Mg3Zn2Cd3S8 (Pm) by rSCAN → directional harmonic mean hole mass ⟨1/mh*⟩⁻¹ 0.583 mₑ